DFT results

We ran r²SCAN+rVV10 on CdHo₂S₄ spinel (remark: 4f levels left out) and found that its slope of Eg versus pressure is -15.1 meV/GPa, its theoretical band gap volume deformation potential is 1.10 eV, its theoretical hydrostatic deformation potential of the lowest direct gap (dE/d ln V) is 1.10 eV and its modulus of hydrostatic compression is 72.6 GPa.

We ran r2SCAN on Al₅Ba₂Cu₃ (space group Ibam) and found that its EFG Vzz (Ba) is 1.14 ×10²¹ V/m², its EFG asymmetry (Ba) is 0.01, its magnitude of the Ba quadrupole coupling constant is 6.52 MHz and its frequency of the uppermost Ba NQR line is 3.26 MHz.